Computed values

1. Ta5MoN6 (P-62m): PET-OMat-S (machine-learned potential) lowest optical phonon at the zone centre (negative if imaginary) 138.2 cm⁻¹
2. NbV3Ni8 (Immm, no. 71), +1% equibiaxial strain in (001): CHGNet 0.3.0 (machine-learned potential) lowest optical phonon at the zone centre (negative if imaginary) -95.94 cm⁻¹
3. MgAg2Al2 (C2/m, no. 12), under 1.5 GPa pressure: DFT (PBEsol) lowest optical phonon at the zone centre (negative if imaginary) 69.42 cm⁻¹
4. ordered Mg0.125Zn0.875O (P3m1, no. 156), biaxially strained by +3% in the (0001) plane, cell otherwise fixed: DFT (r2SCAN) lowest optical phonon at the zone centre (negative if imaginary) 95.48 cm⁻¹, mean electronic relative permittivity 4.146, long-wavelength refractive index (mean over directions) 2.036
5. ZrO2 (P42/nmc), +1% biaxial strain in the (100) plane: DFT (PBEsol) lowest optical phonon at the zone centre (negative if imaginary) 75.72 cm⁻¹, mean lattice thermal conductivity at 300 K 4.630 W/(m K), lattice thermal conductivity across the c axis at 300 K 5.221 W/(m K), lattice thermal conductivity along the c axis at 300 K 3.449 W/(m K), mean lattice thermal conductivity at 300 K with a single isotope of each element 4.643 W/(m K) [measured: unstrained ZrO2 (P42/nmc): thermal conductivity = 2.3 W/(m K) (TZP ceramic); unstrained ZrO2 (tetragonal, P42/nmc): thermal conductivity = 2.5 W/(m K) (ceramic, 293 K, Y2O3-stabilised (Y-TZP))]
6. Pb2Si3C3 (Pm, no. 6): DFT (PBEsol) lowest optical phonon at the zone centre (negative if imaginary) 21.60 cm⁻¹
7. Cs2RbTlCl4 (I4/mmm, no. 139), uniaxial strain ∥ [001]: +2%, transverse dimensions constant: PET-OMAD-S (machine-learned potential) lowest optical phonon at the zone centre (negative if imaginary) -56.47 cm⁻¹
8. cinnabar HgTe, +1% equibiaxial strain in (11-20): PET-OMAD-S (machine-learned potential) lowest optical phonon at the zone centre (negative if imaginary) 15.35 cm⁻¹
9. K2InBr5 (C2): DFT (PBEsol) lowest optical phonon at the zone centre (negative if imaginary) 24.15 cm⁻¹, mean electronic relative permittivity 2.839, long-wavelength refractive index (mean over directions) 1.685
10. Rb2SrOsO6 (Fm-3m, no. 225): DFT (r2SCAN) lowest optical phonon at the zone centre (negative if imaginary) 90.16 cm⁻¹, mean electronic relative permittivity 3.912, long-wavelength refractive index (mean over directions) 1.978, birefringence (extraordinary less ordinary index) 0.000
11. AgCu5 (P4/mmm, no. 123): PET-OMAD-S (machine-learned potential) lowest optical phonon at the zone centre (negative if imaginary) 80.77 cm⁻¹
12. Sr2NiCuP2 (P-6m2): DFT (PBEsol) lowest optical phonon at the zone centre (negative if imaginary) 95.93 cm⁻¹, resistivity from phonons at 300 K (in the basal plane) 13.46 μΩ cm, electron-phonon coupling constant λ 0.208, electrons' mean free path at 300 K 11.08 nm
13. Hf2PdN (R3m, no. 160): PET-OMAD-S (machine-learned potential) lowest optical phonon at the zone centre (negative if imaginary) 87.05 cm⁻¹
14. SnHfO3 (R3m, no. 160): DFT (r2SCAN) lowest optical phonon at the zone centre (negative if imaginary) 133.2 cm⁻¹, mean electronic relative permittivity 5.208, long-wavelength refractive index (mean over directions) 2.282, birefringence (extraordinary less ordinary index) -0.088
15. Rb5CuSbAs (R3m): hybrid DFT (HSE06) lowest optical phonon at the zone centre (negative if imaginary) 35.74 cm⁻¹
16. Nb2B (R-3m, no. 166), lattice parameters set to Zr2B values: DFT (PBEsol) lowest optical phonon at the zone centre (negative if imaginary) -85.44 cm⁻¹
17. Mg2PtZn (P63/mmc, no. 194): SevenNet-0 (machine-learned potential) lowest optical phonon at the zone centre (negative if imaginary) 50.32 cm⁻¹
18. CuAuTe2 (P3m1): SevenNet-l3i5 (machine-learned potential) lowest optical phonon at the zone centre (negative if imaginary) 18.21 cm⁻¹
19. CsLiAuBi (Ama2, no. 40): DFT (PBEsol) lowest optical phonon at the zone centre (negative if imaginary) 16.48 cm⁻¹
20. CsRbLiRhBr6 (P3m1, no. 156), -1.5% equibiaxial strain in (11-20): DFT (PBEsol) lowest optical phonon at the zone centre (negative if imaginary) 35.57 cm⁻¹, mean electronic relative permittivity 3.924, long-wavelength refractive index (mean over directions) 1.981
21. CaMg2H6 (P4/mmm): r2SCAN+D3(BJ)-ATM lowest optical phonon at the zone centre (negative if imaginary) 162.4 cm⁻¹, mean electronic relative permittivity 3.535, long-wavelength refractive index (mean over directions) 1.880, birefringence (extraordinary less ordinary index) -0.115
22. Rb3TeF (Pm-3m), +2% biaxial strain in the (001) plane: PET-OMAD-S (machine-learned potential) lowest optical phonon at the zone centre (negative if imaginary) 44.30 cm⁻¹
23. HfSnSi2CGe3 (Cm, no. 8): PET-MAD-S 1.6 (machine-learned potential) lowest optical phonon at the zone centre (negative if imaginary) 60.23 cm⁻¹
24. B20 PtAl (P213), +1.5% shear strain between [110] and [001]: DFT (r2SCAN) lowest optical phonon at the zone centre (negative if imaginary) 98.06 cm⁻¹